We ran r²SCAN+SOC on In3Al2N3As2 in Cm, No. 8 and found that its DOS near EF (about ±0.4 eV) is 0.045 states/eV per atom.

When Zr6TiBi2 in P-62m, No. 189 is calculated with DFT-HSE06, the DOS near EF (about ±0.4 eV) is 0.545 states/eV per atom, the modulus of rigidity (Hill average) is 46.78 GPa, the Hill-averaged Young's modulus is 121.3 GPa, the elastic stiffness coefficient c11 is 167.4 GPa, the elastic stiffness coefficient c12 is 82.01 GPa and the elastic stiffness coefficient c13 is 77.36 GPa.

When güggenite (MgCu2O3) is calculated with LDA+U, the DOS near EF (about ±0.4 eV) is 0.327 states/eV per atom.

When Se substituting for Te in ZrInTe in P4/nmm (1 in 8) is calculated with SCAN+rVV10, the DOS near EF (about ±0.4 eV) is 0.519 states/eV per atom.

When a neutral Sr vacancy in SrZn2AlSi in I4mm, No. 107 (supercell of 25 atoms) is calculated with HSE12s, the DOS near EF (about ±0.4 eV) is 0.247 states/eV per atom.

When La3HfBi5 in P63/mcm, No. 193 is calculated with DFT-PBEsol, the DOS near EF (about ±0.4 eV) is 0.340 states/eV per atom.

We ran TM on ordered IrAl0.5Ga0.5O4 in Imm2, No. 44 and found that its DOS near EF (about ±0.4 eV) is 0.347 states/eV per atom.

When La3Y5Ge3Se5 in Cm, No. 8 is calculated with DFT-r2SCAN, the DOS near EF (about ±0.4 eV) is 0.275 states/eV per atom.

When a Ta dopant on a Hf site in Hf3Si in Pm-3n, No. 223 (site fraction 1/24) is calculated with DFT-r2SCAN, the DOS near EF (about ±0.4 eV) is 1.012 states/eV per atom.

We ran DFT (LDA) on neutral interstitial F in PdF5 in C2/c, No. 15 (supercell of 36 atoms) and found that its DOS near EF (about ±0.4 eV) is 0.791 states/eV per atom.

When Y5C in R-3m, No. 166 is calculated with DFT-r2SCAN, the DOS near EF (about ±0.4 eV) is 1.148 states/eV per atom.

When a Zr dopant on a Ti site in TiMoGe4 in C2/m, No. 12 (site fraction 1/6) is calculated with optB88-vdW, the DOS near EF (about ±0.4 eV) is 0.399 states/eV per atom.

We ran rev-vdW-DF2 on TiBrI2 in Amm2, No. 38 and found that its DOS near EF (about ±0.4 eV) is 0.869 states/eV per atom.

We ran r²SCAN+D3(BJ)-ATM on a Hf dopant on a Nb site (next to 1 C and 5 N) in ZrNbCN in P4mm, No. 99 (x_Hf = 25%) and found that its DOS near EF (about ±0.4 eV) is 0.320 states/eV per atom.

When a Li dopant on a Pd site in PdAl2 in Fm-3m, No. 225 (site fraction 1/8) is calculated with TM, the DOS near EF (about ±0.4 eV) is 0.396 states/eV per atom.

When a Li dopant on an Ir site in A15 V3Ir (site fraction 1/8) is calculated with BLYP, the DOS near EF (about ±0.4 eV) is 0.901 states/eV per atom.